DFT results

* a-InGaZnO4 at a low density of 4.75 g/cm³, O atom (bonded to 1 Ga and 2 Zn; 2.93 Å from the defect) at interstitial H (charge -1; as a hydroxyl; nearest metals Zn at 2.5 Å, Zn at 2.5 Å, Zn at 3.2 Å, Ga at 3.6 Å and In at 3.6 Å): HSE06 on r²SCAN geometries (remark: such values missed their lab check; a learned potential made the glass; metals trap two of the electrons, and in HSE06 such forms are almost never as stable as charge +1) quadrupole coupling C_Q of ¹⁷O 5.76 MHz